compound & space group & system & method & remark & result \\
\hline
YCI & C2/m & neutral C interstitial, 24-atom cell & optB88-vdW & - & DOS within ~0.4 eV of E$_{F}$ 0.158 states/eV per atom \\
hexagonal MoS$_{4}$Ti & P-6m2 & - & PBE & doubtful & DOS within ~0.4 eV of E$_{F}$ 0.211 states/eV per atom \\
tetragonal AsFe$_{2}$Li$_{2}$P & P4mm & Cr-on-Fe substitution, 1 in 8 & PBEsol & - & DOS within ~0.4 eV of E$_{F}$ 0.583 states/eV per atom; spin polarization P close to the Fermi level -20.70 %; total magnetic moment per cell 3.246 μ_B; max. atomic spin moment m$_{s}$ 1.191 μ_B \\
cubic In$_{3}$Te$_{4}$ & Fd-3m & neutral In-site vacancy (4-fold site), 28-atom cell & r²SCAN+D3(BJ)-ATM & doubtful & DOS within ~0.4 eV of E$_{F}$ 0.138 states/eV per atom \\
MoReS$_{4}$ & - & 2D sheet, under +1.6% of biaxial strain in its plane & WC & - & DOS within ~0.4 eV of E$_{F}$ 0.458 states/eV per atom \\
tetragonal PbPd$_{6}$Zn & P4/mmm & neutral Zn antisite on the Pd site (site 2 of 2), 32-atom cell & r²SCAN & - & DOS within ~0.4 eV of E$_{F}$ 0.660 states/eV per atom \\
VCrAs2 & Pmc21 & - & r²SCAN & - & DOS within ~0.4 eV of E$_{F}$ 0.746 states/eV per atom \\
fluorite-type LuH2 & Fm-3m & F substituting for H, 1 in 16 & PW91 & - & DOS within ~0.4 eV of E$_{F}$ 0.210 states/eV per atom \\
trigonal NbSeTe & P3m1 & Sb-on-Se substitution (site 2 of 4), 8.33% Sb & rev-vdW-DF2 & - & DOS within ~0.4 eV of E$_{F}$ 0.797 states/eV per atom \\
Li2Zn2GaSb & Pm & neutral Sb-on-Zn antisite (site 5 of 6), 36-atom cell & r²SCAN+SOC & - & DOS within ~0.4 eV of E$_{F}$ 0.161 states/eV per atom \\
TaWMo2S8 & Pmm2 & neutral Ta-on-Mo antisite (site 1 of 2), 24-atom cell & optB86b-vdW & - & DOS within ~0.4 eV of E$_{F}$ 0.308 states/eV per atom \\
trigonal Ge$_{6}$PbSi$_{5}$ & P3m1 & As-on-Ge substitution (site 2 of 6), 1 in 18 & AM05 & doubtful & DOS within ~0.4 eV of E$_{F}$ 0.212 states/eV per atom \\
trigonal Cu$_{2}$Ru$_{2}$YZr & P3m1 & - & PBEsol & - & DOS within ~0.4 eV of E$_{F}$ 0.884 states/eV per atom \\
Fe3Co5Pt2 & P4/mmm & Ga substituting for Fe (site 1 of 2), 16.7% Ga & PBE & - & DOS within ~0.4 eV of E$_{F}$ 0.861 states/eV per atom; spin polarization P close to the Fermi level -53.73 %; total magnetic moment per cell 31.96 μ_B; max. atomic spin moment m$_{s}$ 2.787 μ_B \\
CrMo3C2N2 & P-6m2 & neutral C vacancy, 32-atom cell & r²SCAN & - & DOS within ~0.4 eV of E$_{F}$ 0.464 states/eV per atom \\
cubic Cd$_{3}$Nb$_{2}$P$_{4}$ & P-43m & - & LDA & - & DOS within ~0.4 eV of E$_{F}$ 0.590 states/eV per atom \\